First-principles data

## La₂NiPt₃P₄ (P4̄m2)
r2SCAN results
intensity reflection coefficient at 450 nm: 42 %
intensity reflection coefficient at 550 nm: 44 %
intensity reflection coefficient at 633 nm: 44 %
intensity reflection coefficient at 650 nm: 43 %

## YbGa₂ (P6/mmm)
r2SCAN results
intensity reflection coefficient at 450 nm: 58 %
intensity reflection coefficient at 550 nm: 59 %
intensity reflection coefficient at 633 nm: 51 %
intensity reflection coefficient at 650 nm: 49 %

## Ba₂Ag₅Zn₄ (C2/m)
r2SCAN results
intensity reflection coefficient at 450 nm: 60 %
intensity reflection coefficient at 550 nm: 64 %
intensity reflection coefficient at 633 nm: 67 %
intensity reflection coefficient at 650 nm: 68 %

## Y₃Mg₃IrPd₂ (P6̄2m)
r2SCAN results
intensity reflection coefficient at 450 nm: 44 %
intensity reflection coefficient at 550 nm: 54 %
intensity reflection coefficient at 633 nm: 64 %
intensity reflection coefficient at 650 nm: 64 %

## MgZrNi₄ (F4̄3m)
r2SCAN results
intensity reflection coefficient at 450 nm: 53 %
intensity reflection coefficient at 550 nm: 53 %
intensity reflection coefficient at 633 nm: 60 %
intensity reflection coefficient at 650 nm: 62 %

## V₆W₅Ru (Immm)
r2SCAN results
intensity reflection coefficient at 450 nm: 55 %
intensity reflection coefficient at 550 nm: 58 %
intensity reflection coefficient at 633 nm: 60 %
intensity reflection coefficient at 650 nm: 61 %

## La₃C₂Br₃ (C222₁)
r²SCAN+rVV10 results
intensity reflection coefficient at 450 nm: 22 %
intensity reflection coefficient at 550 nm: 32 %
intensity reflection coefficient at 633 nm: 32 %
intensity reflection coefficient at 650 nm: 31 %

## Ca₂Ni₃IrGa₄ (P4̄m2)
r2SCAN results
intensity reflection coefficient at 450 nm: 55 %
intensity reflection coefficient at 550 nm: 64 %
intensity reflection coefficient at 633 nm: 67 %
intensity reflection coefficient at 650 nm: 68 %